DFT results

IrRuV2 in Amm2, orthorhombic
functional: r2SCAN meta-GGA
enthalpy of formation: -0.45 eV atom⁻¹

Ag2Rh2Ba7 in P-1, triclinic
functional: r2SCAN meta-GGA
incompressibility: 18 GPa